Computed values

- LaAc2Bi3Te2 [I4/mmm]: phonons alone in PBEsol, at 300 K electronic mean free path ℓ at T = 300 K 11.7 nm
- β-palladium hydride: phonons alone in PBEsol, at 300 K electronic mean free path ℓ at T = 300 K 2.0 nm
- LaZrN2 [P63/mmc, #194]: phonons alone in PBEsol, at 300 K electronic mean free path ℓ at T = 300 K 7.8 nm
- CaMgPd [P-62m, #189]: phonons alone in PBEsol, at 300 K electronic mean free path ℓ at T = 300 K 21.9 nm